- LuAlBr6 (C2): rVV10 volume 30.3 Å³/atom
- Mg1 Pb3 S2 Se2 (#160): r2SCAN (remark: without LO-TO splitting) ω_max(Γ) 266 cm-1
- barium silver nitride (Ba2AgN) (#160): r²SCAN-L volume 29.1 Å³/atom
- PtPdZn (I4mm): PET-OMat-S (machine-learned potential) VRH shear modulus G 57.20 GPa, Young's modulus E in the Hill approximation 154.3 GPa, c11 249.4 GPa, c12 109.1 GPa, c13 152.0 GPa, c33 201.7 GPa
- K2TlVSe4 (I-42m), at 0.5 GPa: r2SCAN relative volume change -2.445 %
- Al2 Cu1 P1 Se2 (#119): HSE06 calculated smallest direct gap 2.085 eV, m_h* (harmonic average over directions) 0.477 mₑ
- As1 Ga2 P1 (#156): PET-OMat-S (machine-learned potential) volume 22.3 Å³/atom
- strontium manganese antimonide (SrMn2Sb2) (#164), (0001) biaxial strain, ε = +1%: HISS (remark: not the ground state; doubtful: it relaxed to a cell whose proportions differ from the given one's by over 8%) magnetization M 2.00 μB per atom
- KTlTeSe4 (Cm), +2.4% biaxial strain in the (001) plane: PBEsol (remark: without LO-TO splitting) ω_max(Γ) 235 cm-1
- Sr2ZrPdO6 (Fm-3m): r2SCAN (remark: doubtful) m_h* (harmonic average over directions) 2.091 mₑ
- platinum selenide (PtSe) (#160), (0001) biaxial strain, ε = +2%: r²SCAN+SOC volume 19.6 Å³/atom
- Ba-La-Au compound Ba2LaAu (#123): PBEsol mean density of states in a window of roughly ±0.2 eV centred on E_F 1.409 states/eV per atom, mean Fermi velocity ⟨v_F⟩ 3.035 10⁵ m/s, VRH shear modulus G 11.80 GPa, Young's modulus E in the Hill approximation 29.99 GPa, c11 41.59 GPa, c12 15.19 GPa
- rhombohedral aluminium carbide, +3% strain along [11-20], no Poisson relaxation: r²SCAN+D4 calculated energy gap 1.35 eV; vs lab value: unstrained Al4C3 (R-3m): band gap 3.0 eV (approximate value)
- C2 Si1 Ta2 V1 (#107): MACE-MPA-0 (machine-learned potential) (remark: without LO-TO splitting) ω_max(Γ) 566 cm-1
- Al2 Cu1 Ni1 Ti2 Zn2 (#115): optB86b-vdW volume 13.9 Å³/atom
- Ti-Ag-Ni-Al compound Ti2AgNiAl2 (#187): PBEsol (remark: without LO-TO splitting) ω_max(Γ) 348 cm-1
- yttrium hafnium phosphide (YHfP2) (#166): HSE06 (remark: without LO-TO splitting) ω_max(Γ) 357 cm-1
- V3NbC2N2 (Pmm2): LAK magnetization M 0.15 μB per atom
- strontium calcium gold nitride (SrCa2AuN) (#123): PET-OMAD-S (machine-learned potential) (remark: without LO-TO splitting) ω_max(Γ) 313 cm-1
- Ta-Nb-Cr-Mo compound TaNb2Cr2Mo (#65), (010) biaxial strain, ε = -1.2%: PBEsol volume 14.9 Å³/atom
- BiGaS3 (P21/m): PBEsol transverse wave speed c_T in a polycrystalline solid 1.347 km s⁻¹, Debye temperature (elastic) 152.6 K
- Ba2Mg4P2SbAs (I4mm): SevenNet-l3i5 (machine-learned potential) lowest ω_opt(Γ) (< 0 if imaginary) 55.50 cm-1
- Hf-Li compound HfLi (#129): AM05 volume 20.6 Å³/atom
- pyrochlore calcium pyrotantalate, at 7.5 GPa: LAK calculated smallest direct gap 2.829 eV
- magnesium cyanamide (MgCN2) (#166), +2.25% biaxial strain parallel to (0001), zero out-of-plane strain: HSE06 calculated energy gap 5.23 eV
- Mg-Cd-Sc-In compound Mg2CdSc6In3 (#12): PBEsol mean density of states in a window of roughly ±0.4 eV centred on E_F 0.891 states/eV per atom
- gadolinium scandium oxide (Gd3ScO) (#221), +2.4% biaxial strain parallel to (001), zero out-of-plane strain: rMS-RPBEl (remark: not the ground state) magnetization M 4.48 μB per atom
- LiCa4Al3N6 (Im-3m): r2SCAN ρ 2.476 g cm⁻³, avg. NN distance r_NN 2.018 angstrom, unit cell dimension a 7.638 angstrom, average of the 2 shortest interatomic distances from the Al site 1.699 angstrom
- GaAlNP (Pmc21): PBEsol bulk elastic modulus 122 GPa
- titanium ruthenium iron germanide (TiRuFeGe) (#216): HSE06 volume 12.8 Å³/atom
- Ba-Pt-Cu compound BaPt2Cu4 (#139): MACE-MPA-0 (machine-learned potential) bulk elastic modulus 102 GPa
- barium monosilicide (BaSi) (#63): WC mean density of states in a window of roughly ±0.2 eV centred on E_F 0.346 states/eV per atom